Simulation summary

amorphous gallium zinc oxide with an atomic Ga:Zn ratio of 1:1, Zn atom (bonded to 4 O at 1.91 to 2.11 Å), defect-free, quenched sample 6 by r2SCAN (remark: such values missed their lab check; a learned potential made the glass) => quadrupole coupling C_Q of ⁶⁷Zn -15.3 MHz, field-gradient asymmetry η 0.52
amorphous Ga-Zn oxide (Ga:Zn = 1:5), Zn atom (bonded to 4 O at 1.87 to 2.14 Å), defect-free, quenched sample 6 by HSE06 on r²SCAN geometries (remark: such values missed their lab check; a learned potential made the glass) => quadrupole coupling C_Q of ⁶⁷Zn 35.0 MHz
amorphous In-Ga-Zn oxide (In:Ga:Zn = 1:3:6), Zn atom (bonded to 5 O; to 4 O without the defect; 2.64 Å from the defect) at interstitial H (charge -1; as a hydroxyl; nearest metals Zn at 2.3 Å, Zn at 2.4 Å, Ga at 2.6 Å, Zn at 2.6 Å and In at 3.0 Å) by r2SCAN (remark: such values missed their lab check; a learned potential made the glass; metals trap two of the electrons, and in HSE06 such forms are almost never as stable as charge +1; includes a lasting rearrangement of the glass) => quadrupole coupling C_Q of ⁶⁷Zn 32.5 MHz, field-gradient asymmetry η 0.37
amorphous gallium zinc oxide with an atomic Ga:Zn ratio of 2:1, Zn atom (bonded to 4 O; 3.49 Å from the defect) at an O vacancy with one H 4.1 Å away (charge -1; as H on metal; the missing O was bonded to 2 Ga and 1 Zn; the metals nearest to the vacant site are Zn at 1.3 Å, Ga at 1.4 Å, Ga at 2.5 Å, Ga at 3.3 Å and Ga at 3.7 Å) by LAK on r²SCAN geometries (remark: such values missed their lab check; a learned potential made the glass; metals trap two of the electrons; includes a lasting rearrangement of the glass) => quadrupole coupling C_Q of ⁶⁷Zn 25.7 MHz
amorphous indium zinc oxide with an atomic In:Zn ratio of 1:5, Zn atom (bonded to 4 O; 2.72 Å from the defect) at interstitial H (charge +1; as a hydroxyl; nearest metals Zn at 2.3 Å, Zn at 2.3 Å, Zn at 2.6 Å, Zn at 2.6 Å and Zn at 2.7 Å) by LAK on r²SCAN geometries (remark: such values missed their lab check; a learned potential made the glass) => quadrupole coupling C_Q of ⁶⁷Zn 19.3 MHz
amorphous In-Zn oxide (In:Zn = 1:1), Zn atom (bonded to 4 O; 3.31 Å from the defect) at an O vacancy (charge 0; the missing O was bonded to 3 In and 1 Zn; nearest metals Zn at 1.6 Å, In at 2.0 Å, In at 2.0 Å, In at 2.9 Å and In at 3.1 Å) by LAK on r²SCAN geometries (remark: such values missed their lab check; a learned potential made the glass; the sign means little, as η is near 1) => quadrupole coupling C_Q of ⁶⁷Zn -16.6 MHz
amorphous gallium zinc oxide with an atomic Ga:Zn ratio of 1:2, Zn atom (bonded to 4 O; 2.17 Å from the defect) at an O vacancy (charge +2; the missing O was bonded to 1 Ga and 2 Zn; nearest metals Zn at 2.0 Å, Ga at 2.0 Å, Zn at 2.2 Å, Ga at 3.2 Å and Zn at 3.2 Å) by LAK on r²SCAN geometries (remark: such values missed their lab check; a learned potential made the glass; includes a lasting rearrangement of the glass) => quadrupole coupling C_Q of ⁶⁷Zn 19.7 MHz
amorphous In-Zn oxide (In:Zn = 1:2), Zn atom (bonded to 4 O; 2.61 Å from the defect) at interstitial H (charge +1; as a hydroxyl; nearest metals Zn at 2.3 Å, Zn at 2.4 Å, Zn at 2.6 Å, Zn at 2.6 Å and Zn at 2.6 Å) by LAK on r²SCAN geometries (remark: such values missed their lab check; a learned potential made the glass) => quadrupole coupling C_Q of ⁶⁷Zn 25.9 MHz
amorphous indium zinc oxide with an atomic In:Zn ratio of 2:1, Zn atom (bonded to 4 O; 2.52 Å from the defect) at interstitial H (charge -1; as H on metal; nearest metals In at 1.9 Å, In at 2.0 Å, Zn at 2.5 Å, Zn at 2.8 Å and In at 3.0 Å) by r2SCAN (remark: such values missed their lab check; a learned potential made the glass; usually not the lowest form at this charge; the sign means little, as η is near 1) => quadrupole coupling C_Q of ⁶⁷Zn -17.4 MHz, field-gradient asymmetry η 0.90
amorphous phase of InGaZnO<sub>4</sub> (3 K/ps quench), Zn atom (bonded to 4 O; 3.76 Å from the defect) at an O vacancy holding one H (charge -1; as H on metal; the missing O was bonded to 3 Ga; nearest metals Ga at 1.7 Å, Ga at 2.0 Å, Ga at 2.2 Å, Ga at 3.0 Å and Zn at 3.3 Å) by LAK on r²SCAN geometries (remark: such values missed their lab check; a learned potential made the glass; metals trap two of the electrons, and in HSE06 such forms are almost never as stable as charge +1) => quadrupole coupling C_Q of ⁶⁷Zn 13.8 MHz
amorphous multicomponent oxide with In, Ga and Zn cations in a mole ratio of 5:1:6, Zn atom (bonded to 3 O; to 4 O without the defect; 3.95 Å from the defect) at interstitial H (charge -1; as a hydroxyl; nearest metals Zn at 2.6 Å, In at 2.7 Å, Ga at 2.8 Å, In at 2.9 Å and In at 2.9 Å) by r2SCAN (remark: such values missed their lab check; a learned potential made the glass; it may ionize in a larger cell; metals trap two of the electrons, and in HSE06 such forms are almost never as stable as charge +1) => quadrupole coupling C_Q of ⁶⁷Zn 18.6 MHz, field-gradient asymmetry η 0.79
amorphous indium zinc oxide with an atomic In:Zn ratio of 1:3, Zn atom (bonded to 4 O; 3.70 Å from the defect) at an O vacancy holding one H (charge +1; as H on metal; the missing O was bonded to 1 In and 3 Zn; nearest metals Zn at 1.8 Å, In at 2.1 Å, Zn at 2.5 Å, Zn at 2.6 Å and Zn at 2.9 Å) by r2SCAN (remark: such values missed their lab check; a learned potential made the glass) => quadrupole coupling C_Q of ⁶⁷Zn -22.9 MHz, field-gradient asymmetry η 0.88